{"formula": "Zn replacing Al near the interface of an amorphous Al2O3 layer on amorphous InGaZn4O7", "case": "interface 1, depth 0.9 Å into a-Al2O3, 4 oxygen neighbors", "xc": "TASK", "remark": "one site in one model; one charge is only metastable; the glass itself may hold the carrier; the same calculation in HSE06 missed its lab check", "transition level above valence band of amorphous InGaZn4O7 (0/-1) [eV]": -0.26}
{"formula": "near-interfacial V_O in an amorphous HfO2/InGaZn4O7 bilayer, both layers amorphous", "case": "within non-crystalline InGaZn4O7, 0.6 Å from interface no. 1", "xc": "DFT-HSE06", "remark": "one site in one model; one charge is only metastable; the glass itself may hold the carrier; this method missed its lab check", "transition level above valence band of amorphous InGaZn4O7 (+1/0) [eV]": 2.52}